Simulation summary

NdTl₃ (Pm-3m), neutral Nd monovacancy (V_Nd), supercell size: 32 atoms by DFT (PBEsol) → density of states within about 0.4 eV of the Fermi energy 1.801 states/eV per atom, electron spin polarization in an energy window around EF 8.18 %, net spin magnetization integrated over the cell 3.349 μB, largest single-site spin moment (m_max) 3.452 μB
NbSn₄S₈Se₂ (P-3m1), Bi substitutional on Se (Bi_Se), 1 out of 6 by HSE06+D3(BJ) (remark: doubtful: the cells may differ in a second way, such as a distortion that only some of them made, so their differences needn't come from the stated change) → density of states within about 0.4 eV of the Fermi energy 0.100 states/eV per atom
Zr₅CoSb₃ (P6₃/mcm), Ta substitutional on Zr (Ta_Zr) (17-fold site), 1 out of 20 by DFT (PBEsol) → density of states within about 0.4 eV of the Fermi energy 0.687 states/eV per atom
TiSi₃O₈ (P3), neutral O monovacancy (V_O) (site 1 of 4), 36-site supercell, all Δμ = 0 relative to the elemental phases by HSE06 hybrid DFT → E_f 5.8 eV
In₅Bi₂Te (Fmm2), neutral Te monovacancy (V_Te), supercell size: 32 atoms by r2SCAN meta-GGA → avg. 1NN radial relaxation around the defect (+ outward, − inward) -0.211 Å, largest host-atom relaxation distance 0.805 Å
AgCo₄MnTe₇Se (R3m) by r2SCAN meta-GGA → magnetization M 0.3 μB per atom
La₆In₂Al (P31m) by DFT (PBEsol) → density of states within about 0.4 eV of the Fermi energy 1.299 states/eV per atom
ScTiIrNi (F-43m), (110) surface, 10.9-Å-thick slab by DFT-LDA → density of states within about 0.2 eV of the Fermi energy 0.816 states/eV per atom
Hf₃Zr₂S₉Se (P3m1), Cl substitutional on S (Cl_S) (site 7 of 9), 1 out of 27 by r2SCAN+rVV10 (remark: doubtful) → net spin magnetization integrated over the cell 0.487 μB, largest single-site spin moment (m_max) 0.073 μB
CaScPt₂Al (I-4m2), (100) surface, 12.5-Å-thick slab by r2SCAN meta-GGA → work function φ 3.4 eV
TaMo₃ (P4/nmm), W substitutional on Ta (W_Ta), 1 out of 8 by DFT (PBEsol) → density of states within about 0.4 eV of the Fermi energy 0.499 states/eV per atom
HfAuIn (Cmcm), (001) surface, 8.4-Å-thick slab by rev-vdW-DF2 → density of states within about 0.2 eV of the Fermi energy 0.571 states/eV per atom
PdNiIn3 (P-3m1), (11-20) surface, 6.7 Å film by HSE12s (remark: doubtful: it includes the strain energy of another functional's geometry) → surface energy 1.0 J m-2
Ca₂Pd₂Al₄SiGe (Amm2) by DFT (PBEsol) → speed of sound (longitudinal, polycrystalline) 5.852 km s⁻¹, polycrystalline shear wave velocity 3.288 km s⁻¹, Debye characteristic temperature from elastic data 412.3 K
Fe₂Co (P-3m1), Ga substitutional on Co (Ga_Co), 1 out of 9 by DFT (PBEsol) → density of states within about 0.4 eV of the Fermi energy 0.799 states/eV per atom, electron spin polarization in an energy window around EF -24.83 %, net spin magnetization integrated over the cell 58.1 μB, largest single-site spin moment (m_max) 2.564 μB
Rb₂Mn₃S₄ (C2/m), neutral Mn monovacancy (V_Mn) (site 1 of 2), supercell size: 36 atoms by PBEsol+DMFT (remark: not the ground state) → largest persistent d-electron local moment in the paramagnet 4.679 μB, largest instantaneous d-electron local moment 4.715 μB
FeTi₂O₅ (P-1), neutral Ti monovacancy (V_Ti), supercell size: 32 atoms by r2SCAN0 → computed largest energy gap near the Fermi level 4.718 eV, computed occupied-unoccupied gap 4.718 eV, net spin magnetization integrated over the cell 0.000 μB, largest single-site spin moment (m_max) 4.181 μB
Ag3PSe4 (Pmn21), (100) surface, 15.7 Å film by r2SCAN meta-GGA → electron affinity χ 4.3 eV
MgCdAgCu (F222) by vdW-DF → density of states within about 0.4 eV of the Fermi energy 0.270 states/eV per atom
AuCuSn₂ (P-3m1), neutral Sn monovacancy (V_Sn) (next to 6 Au), 36-site supercell, all Δμ = 0 relative to the elemental phases by HSE06 hybrid DFT (remark: doubtful: it includes the strain energy of another functional's geometry) → E_f 1.0 eV
K₂SCl₄Br₂ (I4/m), (101) surface, 11.3-Å-thick slab by r2SCAN meta-GGA → electron affinity χ 4.4 eV
CdGa₂GeO₆ (C2/c) by HSE06 hybrid DFT → effective mass of electrons 0.31 m_0
Sc8CS4 (R-3m), neutral C interstitial, 26-atom cell, from the pure elements by MACE-MPA-0 (machine-learned potential) → E_f -1.8 eV
PdNiCu2 (R-3m), (10-10) surface, 4.5 Å film by HSE06 hybrid DFT → density of states within about 0.2 eV of the Fermi energy 0.233 states/eV per atom, electron spin polarization in an energy window around EF -7.77 %, largest single-site spin moment (m_max) 1.041 μB
Ti₂MnFePt₂Al₂ (P-4m2) by PBEsol+DMFT → largest persistent d-electron local moment in the paramagnet 1.010 μB, largest instantaneous d-electron local moment 1.861 μB
MnIr4 (I4/m) by DFT (PBEsol) (remark: not the ground state) → magnetization M 0.4 μB per atom
CuSn2Sb3 (Cc), Pb substituting for Sn (site 2 of 2), 1 in 12 by vdW-DF-cx (remark: doubtful: it includes the strain energy of another functional's geometry) → substitution energy E_sub 0.4 eV
Pt₂PdSe₆ (P-31m) by r2SCAN+D3(BJ) → cell volume per atom 20 A^3/atom
In₂Ga₂As₃Sb (Fmm2), Ge substitutional on Sb (Ge_Sb), 1 out of 4 by HSE06 hybrid DFT → computed largest energy gap near the Fermi level 0.324 eV, computed occupied-unoccupied gap 0.000 eV
SrCaPdGa (Amm2), (110) surface, 10.7-Å-thick slab by HSE06 hybrid DFT → density of states within about 0.2 eV of the Fermi energy 0.509 states/eV per atom
Sc₃RuAl₂ (P4/mmm), neutral Sc-on-Al antisite (Sc_Al), supercell size: 24 atoms by r2SCAN meta-GGA → largest host-atom relaxation distance 0.107 Å
Zr₄CN₃ (P4/mmm), B substitutional on C (B_C), 1 out of 4 by SOGGA11 → density of states within about 0.4 eV of the Fermi energy 0.293 states/eV per atom